| Crystal | Space group | Method | Remark | ⟨v_F⟩ [10⁵ m/s] |
|---|---|---|---|---|
| CaLa | P4/nmm, #129 | DFT (PBEsol) | doubtful | 2.807 |
| BaBi3 | Pm-3m, #221 | vdW-DF3-opt2 | doubtful | 7.149 |
| Zr2PdGa | P4/mmm | DFT-LDA | doubtful | 3.783 |
| TaNbWRu | F-43m, #216 | r2SCAN+SOC | - | 3.764 |
| Sr2AuAl | R3m | r2SCAN meta-GGA | doubtful | 3.666 |
| ScPo | P63/mmc, #194 | r2SCAN meta-GGA | doubtful | 2.844 |
| BaGa | P63/mmc, #194 | HSEsol | doubtful | 3.834 |
| Sr2Ca | I4/mmm | HSE06 hybrid DFT | doubtful | 4.167 |